First-principles data

[DFT (PBEsol)] rhombohedral In2AlGaO6 in R3, #146 (remark: doubtful): hole effective mass (harmonic mean over directions) = 1.937 m_e